Simulation summary

DFT (PBEsol) run on AlSb, Sn substituting for Sb in a sheet, 1 in 18 finished: density of states within about 0.4 eV of the Fermi energy = 0.505 states/eV per atom
DFT (PBE) run on Cd4P6ICl (C2) finished: m_e* = 0.32 m_e
DFT (PBE) run on A15 Mo3Si (Pm-3n), Si-site Zn, 1 in 8 finished: cell parameter a = 4.906 Å, average distance from the dopant site to its 12 nearest neighbors = 2.759 Å, change in average atomic volume = 0.264 %
DFT (PBEsol) run on alpha-SnS (Pnma), (010) surface, 4.0 Å film finished: E_vac − E_CBM = 3.97 eV; vs expt.: SnS (Pnma): electron affinity = 3.65 eV (single crystal, 300 K, XPS and IPES)